DFT results

LiAgB2S4 (I-4, no. 82) / DFT (PBEsol) / theoretical energy gap 1.9 eV
SrSb2SnO6 (R3, no. 146), ε_[0001] = +3%, uniaxial / evGW@r2SCAN / theoretical energy gap 5.3 eV